At the PET-OMAD-S (machine-learned potential) level, HfTi3Si3Ge [Pm] shows a G_Hill of 87.30 GPa, a Young's modulus (Voigt–Reuss–Hill average) of 217.1 GPa, a VRH Poisson's ratio of 0.243, a longitudinal sound velocity vl (polycrystalline) of 6.305 km/s, an isotropic aggregate VS of 3.672 km/s and a θD^el of 487.9 K. At the PET-OMat-S (machine-learned potential) level, the Mo-Ru-Ir-Al compound MoRu2Ir2Al4 [No. 156] shows a G_Hill of 28.11 GPa, a Young's modulus (Voigt–Reuss–Hill average) of 79.62 GPa, a C11 of 200.3 GPa, a C12 of 147.1 GPa, a C13 of 131.3 GPa and a C33 of 204.9 GPa.